When the neutral point defect H<sub>i</sub> in HfWO<sub>5</sub> (No. 6) ((001) biaxial strain ε = -1% (indexed on the ordered crystal's axes), 28 atoms per cell, elemental reference states) is calculated with DFT-PBEsol, the defect formation energy is -1.50 eV.
We ran DFT-PBE on the point defect Cl<sub>O</sub> (3-fold site) in BaPbZr<sub>2</sub>O<sub>6</sub> (No. 25) (8.33% Cl-doped) and found that its theoretical widest gap near the Fermi level is 3.063 eV and its theoretical gap between filled and empty levels is 0.000 eV.
When NbTe<sub>4</sub>(110) surface (No. 124) (9.2 Å thick layer) is calculated with PET-MAD-S 1.6 (machine-learned potential), the surface energy is 0.04 J/m².
We ran DFT-PBE on the neutral point defect Li<sub>i</sub> in ordered Al<sub>0.25</sub>In<sub>0.75</sub>P (No. 215) (32 atoms per supercell) and found that its largest shift of a host atom is 0.075 Å.
When Bi2NbVO8 (I-4m2) is calculated with PET-OMat-S (machine-learned potential), the elastic Debye temperature is 311.8 K.
When the neutral point defect Va<sub>O</sub> (site 2 of 3) in theta-Al<sub>2</sub>O<sub>3</sub> (No. 12) (30 atoms per supercell) is calculated with DFT-PBEsol, the mean outward shift of the defect site's first shell of neighbours is -0.081 Å and the largest shift of a host atom is 0.149 Å.
When LaB<sub>6</sub>(110) surface (No. 221) (11.8 Å thick layer) is calculated with DFT-PBE, the density of states within about 0.2 eV of the Fermi level is 0.198 states/eV per atom.
When Rb<sub>5</sub>H<sub>4</sub>Cl(001) surface (No. 139) (6.2 Å thick layer) is calculated with PBE+D3(BJ), the ionization potential is 3.58 eV.
We ran DFT-PBEsol on the point defect In<sub>Pd</sub> in Cs<sub>2</sub>PdCl<sub>4</sub> (No. 123) (substituted fraction x = 1/4) and found that its substitution energy is -0.21 eV.
When the point defect Cl<sub>O</sub> in Cs<sub>3</sub>CuO (No. 194) (substituted fraction x = 1/6) is calculated with DFT-HSE06, the theoretical widest gap near the Fermi level is 1.981 eV, the theoretical gap between filled and empty levels is 0.000 eV and the largest spin moment on one atom is 0.009 μB.
When the neutral point defect Si<sub>Hf</sub> in Hf<sub>3</sub>Si<sub>3</sub>N<sub>8</sub> (No. 146) (28-atom supercell, elemental reference states) is calculated with MACE-MPA-0 (machine-learned potential), the defect formation energy is 2.20 eV.
We ran DFT-PBEsol on orthorhombic MgSiN<sub>2</sub>(010) surface (12.9 Å thick layer) and found that its surface energy is 2.13 J/m².
When the neutral point defect Va<sub>O</sub> in AgAuO (No. 67) (24-atom supercell, elemental reference states) is calculated with DFT-PBEsol (remark: doubtful), the defect formation energy is 0.47 eV.
When the neutral point defect Va<sub>Ge</sub> (3-fold site) in ordered Sn<sub>0.25</sub>Si<sub>1.25</sub>Ge<sub>0.5</sub>C (No. 156) (48-atom supercell, elemental reference states) is calculated with DFT-r2SCAN (remark: doubtful), the defect formation energy is -1.44 eV.
When ZnS (F-43m) is measured, the band gap is 3.54 eV (sphalerite, 298 K). When zinc-blende ZnS (F-43m) is calculated with HSE06@PBE, the theoretical widest gap near the Fermi level is 3.321 eV and the theoretical gap between filled and empty levels is 3.321 eV.
We ran DFT-PBEsol on the (001) surface of LiAlO2 (P41212) (9.4 Å film) and found that its electron affinity is 2.52 eV.